Simulation summary

AM05 predicts that the (11-20) surface plane of hexagonal Sc4InSnC2 (scandium indium tin carbide) (space group P-6m2) (5.0 Å film) (remark: doubtful: it includes the strain energy of another functional's geometry) has a surface formation energy of 1.62 J/m².
rev-vdW-DF2 predicts that orthorhombic WReO6 (tungsten rhenium oxide) (space group Amm2) has an electronic DOS in a window of about ±0.2 eV centered on the Fermi energy of 0.327 states/eV per atom.
HSE predicts that a (10-10)-oriented rhombohedral Ru-Co-Ni compound RuCoNi2 surface (space group R-3m) (6.6 Å film) (remark: doubtful: it includes the strain energy of another functional's geometry) has a surface formation energy of 1.66 J/m².
GGA-PBEsol gives a (110)-oriented orthorhombic TaSi2C3 surface (space group Cmc21) (14.8 Å film) a surface formation energy of 2.51 J/m².